Calculated properties

Compound, Space group, Case, Theory, Remark, Result
hydroxylated (0001) surface of α-Al2O3 with a bridging OH density of 15.3 nm⁻², -, "Cl atom (in Cl5Ga2; bonded to Ga; accepting an H bond from O; Cl-Ga 2.18 Å; one of 2 alike) of the adsorbed product of the step O-H* + Ga2Cl6 → O-Ga2Cl5* + HCl, adsorption density 0.73 nm⁻²", r2SCAN ΔSCF on r2SCAN+rVV10 geometries, "its lab check passed, but had no case like this; the product may have lower forms", "Cl 2p3/2 core-level binding energy (CLBE, from the surface's pre-adsorption vacuum level, aligned to one measured peak) 202.87 eV"
the aqueous equilibrium [VO(H2O)5]²⁺ + C2O4²⁻ ⇌ [VO(C2O4)(H2O)3] + 2 H2O, -, "ligand, in any protonation state: oxalate", r2SCAN-D4/SMD//B3LYP-D4 with 12 explicit outer waters, the same calculation in ωB97M-V/SMD missed its lab check; the method's mean absolute error on like measurements is 2.9 log units; a structure keeps a stray imaginary mode, log10 of the complex formation constant at 25 °C 12.0
amorphous In-Ga-Zn-O (In:Ga:Zn = 1:4:1), -, "In atom (bonded to 5 O; 3.83 Å from the defect) at an O vacancy holding one H (charge -1; as H on metal; the missing O was bonded to 3 Ga; nearest metals Ga at 1.7 Å, Ga at 1.7 Å, Ga at 1.7 Å, Ga at 3.5 Å and Ga at 3.7 Å)", r²SCAN, "not checked against measurements; a learned potential made the glass; metals trap two of the electrons, and in HSE06 such forms are almost never as stable as charge +1; without the cell's charged background, about 0.2 eV higher per unit of positive charge; with the core hole its sign may differ", "initial-state chemical shift of the In 1s binding energy from its mean in the defect-free film -0.33 eV; ΔEB(In 1s, initial state) with respect to the same site in the defect-free cell 0.00 eV"
Zn on Al's site near the interface of amorphous Al2O3 on amorphous In3GaZn2O8, -, "1.3 Å into the amorphous Al2O3 from interface 1, at a site bonded to 4 O", HSE, one site in one model; a metastable level; includes a wider rearrangement of the stack; involves a charge at which the stack's own anions bond to each other; this method missed its lab check, "(+1/0) charge transition level above the VBM of amorphous In3GaZn2O8 1.38 eV; thermodynamic transition level (+1/0), energy below the conduction band minimum of amorphous In3GaZn2O8 0.88 eV; (+1/0) charge transition level above the VBM of amorphous Al2O3 1.27 eV; thermodynamic transition level (+1/0), energy below the conduction band minimum of amorphous Al2O3 4.17 eV"
quartz (silica), P3_221, "hafnium-sulfur pair (Hf_Si–S_O), charge +3, spin 1/2, about C1 symmetry, nucleus: O with 1 S at 1.58 Å and 1 Si at 1.74 Å, 1.58 Å from the atom with the most spin", HSE, -, isotropic hyperfine interaction with the oxygen-17 nucleus -20.8 MHz; ¹⁷O dipolar hyperfine coupling T (A∥ = a_iso + 2T) -30.9 MHz; quadrupolar coupling constant χ of oxygen-17 -9.68 MHz; electric field gradient asymmetry parameter 0.19; Voronoi spin population of the atom 0.169 electrons; s-projected spin magnetization within the atom's PAW sphere 0.004 electrons
"thermal (plasma-free) ALD of Ir on Ir(111), IrH(PF3)4 + H2 chemistry", -, "doses: 10 Pa for 2 s then 100 Pa for 10 s, with 5 s purges", a mean-field microkinetic model on r2SCAN+rVV10//rev-vdW-DF2 (worse than guessing on published processes), "this model missed its lab check; near this end, growth that counts as self-limited may still rise with the dose", "ALD window start temperature (temperature scan 50 to 400 °C) 375 °C; maximum deposition temperature within the ALD window, scanned from 50 to 400 °C 375 °C"
"fluorinated monoclinic ZrO2(-111), with 18.0 F per nm²", -, "reaction Zr(py)* + pyridine(g) → Zr(py)2* (py = pyridine) at a top Zr atom (originally bonded to 6 F; already out on the surface, 6.4 Å from its lattice site), in a rebuilt form of the surface, 1.33 nm² cell", r2SCAN+rVV10, "not checked against measurements; crowded by its periodic images; includes a rearrangement of the surface; the surface has many rebuilt forms, and lower ones may exist; the surface is metastable, as it has a lower form", reaction energy ΔE for taking up the ligand -1.82 eV
monoclinic hafnium oxide, -, "magnesium-tin pair (Mg_Hf–Sn_Hf), most stable geometry for each charge state", HSE, the pair may not be bound; not checked against measurements, "algebraically smallest eigenvalue of Pij, the elastic dipole tensor, in the -4 charge state with EF at the valence-band edge (positive if the crystal expands) 14.2 eV; middle principal elastic dipole moment at charge -4, Fermi level at VBM (sign convention: positive expands the crystal) 16.2 eV; highest principal component of the elastic dipole tensor, P_max (charge state -4, Fermi level at the valence band maximum, positive for expansion of the host) 37.5 eV"